Simulation summary

[r2SCAN meta-GGA] Rb3AsCl6 (P21/c): r2SCAN gap without the coupling = 3.82 eV
[r2SCAN meta-GGA] K2MgRuH6 (P-3m1): r2SCAN gap without the coupling = 2.55 eV
[r2SCAN meta-GGA] RbThSe2F (P21/m): r2SCAN gap without the coupling = 2.99 eV
[r2SCAN meta-GGA] C14H12F2MgO6 (P21/c): r2SCAN gap without the coupling = 4.05 eV
[r2SCAN meta-GGA] C5H4N2O5Pb (P21/c): r2SCAN gap without the coupling = 3.59 eV
[r2SCAN meta-GGA] lanthanum tantalum oxynitride (Pmc21): r2SCAN gap without the coupling = 1.48 eV [measured: LaTaON2 (perovskite): optical gap = 2.0 eV (powder, 298 K, diffuse reflectance onset)]
[r2SCAN meta-GGA] C2H3ON5 (P21/m): r2SCAN gap without the coupling = 4.00 eV
[r2SCAN meta-GGA] Ag2PdCl6 (Pnnm): r2SCAN gap without the coupling = 0.65 eV